bulk Si with 1 B, 1 N and 2 H added and 1 Si removed (configuration 395829) was studied in PBEsol, where its energy change from the start equals -0.25 eV.